Calculated properties

Crystal & Symmetry & Case & Theory & Remark & Reduction in lattice thermal conductivity at room temperature [%] & 300 K thermal resistivity rise due to defects [m K/kW] \\
\hline
wurtzite AlN & P63mc & Co on Al's site, neutral, 4 unpaired electrons, 1e20 defects/cm³, averaged over directions & r2SCAN + T-matrix and Boltzmann transport & this method missed its lab check; leaves out scattering by the defect's spin or reorientation & 49 & 2.8 \\
MgO (magnesium monoxide) & - & lithium substitutional on magnesium (Li_Mg), q = -1, n_def = 1 × 10²⁰ cm⁻³, no scattering by free carriers & PBEsol (partly with r2SCAN force constants) + T-matrix and Boltzmann transport & the same calculation in r2SCAN missed its lab check on dopants that give free carriers; the defect's scattering is probably a little low & 9.4 & 1.9 \\
beta-gallium sesquioxide & - & magnesium substitutional on gallium (Mg_Ga), octahedral Ga site, -1 charge state, free-carrier scattering neglected, defect concentration 1×10²⁰ cm⁻³, directionally averaged & PBEsol (partly with r2SCAN force constants) + T-matrix and Boltzmann transport & the same calculation in r2SCAN missed its lab check on dopants that give free carriers; the defect's scattering is probably a little low; probably a little high, from the phonon mesh & 4.3 & 2.6 \\
AlAs (aluminium arsenide) & - & boron substitutional on arsenic (B_As), q = -2, n_def = 1 × 10²⁰ cm⁻³, no scattering by free carriers & HSE06 (partly with r2SCAN force constants) + T-matrix and Boltzmann transport & the same calculation in r2SCAN missed its lab check on dopants that give free carriers; the defect's scattering is probably a little low & 49 & 9.5 \\
Ge (germanium) & - & substitutional yttrium atom (Y_Ge), off-centre Y configuration, q = +1, n_def = 1 × 10^20 cm^-3, phonon–electron scattering omitted & r2SCAN + T-matrix and Boltzmann transport & this method missed its lab check on dopants that give free carriers; rough, as an atom is too loosely held to be harmonic; sensitive to a small gap between the defect's levels & 64 & 29 \\
cubic BN (boron nitride) & F-43m, #216 & hydrogen interstitial defect (H_i), q = +1, n_def = 1 × 10²⁰ cm⁻³, no scattering by free carriers & HSE06 (partly with r2SCAN force constants) + T-matrix and Boltzmann transport & the same calculation in r2SCAN missed its lab check on dopants that give free carriers; the defect's scattering is probably a little low; from a small supercell, whose images affect the defect strongly; rough, as an atom is too loosely held to be harmonic & 47 & 0.96 \\
cubic aluminum monophosphide & - & zirconium substitutional on aluminum (Zr_Al), q = +1, n_def = 1 × 10²⁰ cm⁻³, no scattering by free carriers & r2SCAN + T-matrix and Boltzmann transport & this method missed its lab check on dopants that give free carriers; the defect's scattering is probably a little low & 59 & 14 \\
rhombohedral ZnInGaO4 (IGZO) & R3m, #160 & magnesium substitutional on zinc (Mg_Zn), ordered structural model, uncharged defects at 1 × 10²⁶ m⁻³, orientation-averaged & HSE06 (partly with r2SCAN force constants) + T-matrix and Boltzmann transport & the same calculation in r2SCAN missed its lab check; the real, disordered material conducts heat much less well; probably a little high, from the phonon mesh & 5.4 & 2.2 \\
cubic diamond (carbon) & - & manganese on a lattice site, defect conc. 1E20/cm3, q = +1, 2 unpaired e⁻, excl. free-carrier scattering & r2SCAN + T-matrix and Boltzmann transport & this method missed its lab check on dopants that give free carriers; leaves out scattering by the defect's spin or reorientation & 75 & 1.3 \\
4H-carborundum & - & palladium substitutional on carbon (Pd_C), 4H, hexagonal carbon site, +2 charge state, defect density 1e20 cm⁻³, electron-phonon scattering neglected, isotropic average & PBEsol (partly with r2SCAN force constants) + T-matrix and Boltzmann transport & the same calculation in r2SCAN missed its lab check on dopants that give free carriers; the defect's scattering is probably a little low; from a small supercell, whose images affect the defect strongly & 65 & 4.3 \\
zinc-blende boron monoarsenide & - & carbon substitutional on boron (C_B), charge-neutral paramagnetic centers with 1 unpaired electron, N_def = 1×10^20 cm^-3 & HSE06 (partly with r2SCAN force constants) + T-matrix and Boltzmann transport & the same calculation in r2SCAN missed its lab check; leaves out scattering by the defect's spin or reorientation; rough, as its electronic state depends on the k-points; the force constants are rough & 84 & 3.3 \\
ZnO (zinc monoxide) & - & fluorine substitutional on oxygen (F_O), +1 charge state, 1 × 10²⁰ defects per cm³, excluding scattering by free carriers, isotropic average & PBEsol (partly with r2SCAN force constants) + T-matrix and Boltzmann transport & the same calculation in r2SCAN missed its lab check on dopants that give free carriers; the defect's scattering is probably a little low & 16 & 4.2 \\
Si (elemental silicon) & - & substitutional niobium atom (Nb_Si), off-centre Nb configuration, q = +1, n_def = 1 × 10^20 cm^-3, phonon–electron scattering omitted & PBEsol (partly with r2SCAN force constants) + T-matrix and Boltzmann transport & the same calculation in r2SCAN missed its lab check on dopants that give free carriers; from a small supercell, whose images affect the defect strongly & 58 & 10 \\
wurtzite GaN & P63mc & K on Ga's site, charge -2, no free-carrier scattering, 1e20 defects/cm³, averaged over directions & HSE06 (partly with r2SCAN force constants) + T-matrix and Boltzmann transport & the same calculation in r2SCAN missed its lab check on dopants that give free carriers; the defect's scattering is probably a little low & 59 & 6.0 \\
zinc-blende GaP & F-43m & B on P's site, charge -2, no free-carrier scattering, 1e20 defects/cm³ & PBEsol (partly with r2SCAN force constants) + T-matrix and Boltzmann transport & the same calculation in r2SCAN missed its lab check on dopants that give free carriers; the defect's scattering is probably a little low & 24 & 3.3 \\
zinc-blende boron monophosphide & F-43m, #216 & tantalum substitutional on boron (Ta_B), charge q = 0, 2S = 2, n_def = 1×10²⁰ cm⁻³ & r2SCAN + T-matrix and Boltzmann transport & this method missed its lab check; leaves out scattering by the defect's spin or reorientation & 78 & 7.6 \\
InP (indium monophosphide) & - & nickel interstitial defect (Ni_i), neutral point defects, number density 1·10²⁰ cm⁻³ & PBEsol (partly with r2SCAN force constants) + T-matrix and Boltzmann transport & the same calculation in r2SCAN missed its lab check & 62 & 32 \\
wurtzite beryllium monoxide & P63mc, #186 & hydrogen interstitial defect (H_i), -1 charge state, 1 × 10²⁰ defects per cm³, excluding scattering by free carriers, isotropic average & r2SCAN + T-matrix and Boltzmann transport & this method missed its lab check on dopants that give free carriers; the defect's scattering is probably a little low & 46 & 2.4 \\
bixbyite In2O3 & Ia-3 & C on In's site, C2-symmetric In site, charge +1, C relaxed off the site, like an interstitial beside a vacancy, no free-carrier scattering, 1e20 defects/cm³ & HSE06 (partly with r2SCAN force constants) + T-matrix and Boltzmann transport & the same calculation in r2SCAN missed its lab check on dopants that give free carriers; the defect's scattering is probably a little low; rough, as an atom is too loosely held to be harmonic & 32 & 37 \\
zinc-blende InAs & F-43m & C on As's site, charge -1, no free-carrier scattering, 1e20 defects/cm³ & PBEsol (partly with r2SCAN force constants) + T-matrix and Boltzmann transport & the same calculation in r2SCAN missed its lab check on dopants that give free carriers; the defect's scattering is probably a little low; the host's gap nearly or wholly closes in this functional & 26 & 17 \\
zinc-blende GaAs & F-43m & interstitial Ni, neutral, 1e20 defects/cm³ & HSE06 (partly with r2SCAN force constants) + T-matrix and Boltzmann transport & the same calculation in r2SCAN missed its lab check & 40 & 15 \\
GaSb (gallium(III) antimonide) & - & aluminum substitutional on gallium (Al_Ga), neutral point defects, number density 1·10²⁰ cm⁻³ & PBEsol (partly with r2SCAN force constants) + T-matrix and Boltzmann transport & the same calculation in r2SCAN missed its lab check; the host's gap nearly or wholly closes in this functional & 10 & 3.9 \\
cassiterite (tin(IV) oxide) & - & vacancy on O's site, uncharged defects at 1E20/cm3, mean over crystal directions & r2SCAN + T-matrix and Boltzmann transport & this method missed its lab check; a lower structure may have been missed; this charge state may not be the stable one & 40 & 14 \\
monoclinic hafnium(IV) oxide & P21/c, #14 & phosphorus substitutional on oxygen (P_O), 3-fold O site, q = +5, relaxed to an off-site P_i–V_O-like geometry, no phonon–carrier scattering, defect density 1e20 cm⁻³, isotropic average & r2SCAN + T-matrix and Boltzmann transport & this method missed its lab check on dopants that give free carriers; the defect's scattering is probably a little low; the host's anharmonic force constants fit less well than usual & 33 & 37 \\
alpha-aluminum(III) oxide & R-3c, #167 & copper substitutional on aluminum (Cu_Al), q = -2, Cu relaxed off-site, no electron–phonon scattering, defect density 1e20 cm⁻³, isotropic average & r2SCAN + T-matrix and Boltzmann transport & this method missed its lab check on dopants that give free carriers; the defect's scattering is probably a little low; may not be converged in the phonon mesh & 28 & 9.9 \\
zinc-blende GeSi & F-43m & interstitial N, ordered model, charge -1, no free-carrier scattering, 1e20 defects/cm³ & r2SCAN + T-matrix and Boltzmann transport & this method missed its lab check on dopants that give free carriers; the real, disordered material conducts heat much less well & 60 & 12 \\